DFT results

Compound  Case  Method  Remark  Decimal log of the ratio of uptake rates on oxidized Cu and on SiOCH at 250 °C  Decimal log of the ratio of uptake rates on oxidized Cu and on SiOCH at 350 °C
model native CuO_x surface (Cu2O(100), 5.6 bridge-bonded OH per nm²) relative to a model SiOCH surface (methylated amorphous SiO2, 2.8 Si-CH3 and 1.4 OH per nm²)  initial uptake of bis(ethylcyclopentadienyl)ruthenium after the inhibitor ethanol (100 Pa; a layer with a one-molecule gap in each cell wherever it stays), 10 Pa precursor partial pressure  transition-state theory on r2SCAN+rVV10 (no better than guessing on published processes)  this method missed its lab check on sticking probabilities; first steps on ideal surfaces, not a film's selectivity; one patch of a glass that a learned potential made; the slab may have a lower form; this approach missed its lab check on selectivity; uptake on SiOCH is rough; uptake on oxidised Cu is rough  3.8  2.5